Calculated properties

Q: What does r2SCAN-L give for AgTlSiSe₄ (I4̄)?
A: The E_f is -0.34 eV per atom.

Q: What does MS2 give for BaSrAg₂P₂ (P3̄m1) (remark: doubtful: the gap is so narrow that the bands may be inverted)?
A: The hole effective mass mh* harmonically averaged over directions is 0.106 m₀.

Q: What does HSE06 give for MnZnS₂ (P3m1) (magnetic ordering: ferromagnetic)?
A: The net magnetization is 1.25 μ_B/atom.

Q: What does HSE06+D3 give for Ga₄Se₃S (Cm) (Cm-type order, 50% pairs of dissimilar atoms)?
A: The theoretical density is 4.690 g/cc, the average nearest-neighbor distance is 2.395 Å, the a-axis lattice constant is 12.87 Å, the cell parameter along the b axis is 7.433 Å, the cell length c is 8.388 Å and the lattice parameter β (conventional cell) is 104.8 degrees.

Q: What does OFR2 give for Co₈NiAg (P3m1) (biaxial ε∥ = +3%, (112̄0) plane)?
A: The mean density of states in a window of roughly ±0.2 eV centred on EF is 0.747 states/eV per atom, the spin polarization near EF is -61.05 % and the max. atomic spin moment ms is 1.767 μB.

Q: What does MACE-MPA-0 (machine-learned potential) give for MnFe₅GeGa (Amm2) (uniaxial strain ∥ [010]: +1.5%, transverse dimensions constant)?
A: The energy relative to the unstrained structure is 1.908 meV atom⁻¹ and the axial stress under uniaxial loading (tensile positive) is 3.238 GPa.

Task: estimate the HSE06 result for Co₂BiCu₂In (P3m1).
Answer: computed band gap 0.00 eV

Task: estimate the r²SCAN result for W₂CrTe₄Se₂ (P3m1).
Answer: net magnetization 0.23 μ_B/atom

Q: What does DSH give for monoclinic ZnWO₄ (pressurized to 10 GPa)?
A: The computed band gap is 5.26 eV.

Task: estimate the r²SCAN result for Co₅GaC₂ (Immm) (biaxial ε∥ = +0.5%, (001) plane) (remark: doubtful: it relaxed to a cell whose proportions differ from the given one's by over 8%).
Answer: mean density of states in a window of roughly ±0.4 eV centred on EF 0.612 states/eV per atom, max. atomic spin moment ms 1.764 μB, energy relative to the unstrained structure 0.345 meV atom⁻¹ and mean in-plane stress (negative in compression) 1.359 GPa

Task: estimate the HSE06 result for Pb₃Sn₃S₂Se₄ (P3̄m1).
Answer: atomic volume 27.8 Å³ per atom

Q: What does rev-vdW-DF2 give for C₉H₇As₃ (P1̄) (pressurized to 2 GPa)?
A: The computed direct gap Eg,dir is 0.666 eV.

Task: estimate the CHGNet 0.3.0+D3(BJ) (machine-learned potential) result for Xe (Fm-3m) (at 4 GPa).
Answer: atomic volume 53.8 Å³ per atom

Task: estimate the PBE+U result for PtFeGe2O6 (Cmmm).
Answer: atomic volume 10.8 Å³ per atom

Task: estimate the HSE06 result for Pd₆MnNiS₈ (P2/m) (+1% uniaxial deformation along [100]).
Answer: computed band gap 0.00 eV

Task: estimate the PET-OMAD-S (machine-learned potential) result for ZnMoSe₄ (P2/c).
Answer: atomic volume 21.6 Å³ per atom